Computed values

crystal & symmetry & theory & calculated band gap [eV] \\
\hline
InAlPSb & R3m & PBE0 & 1.45 \\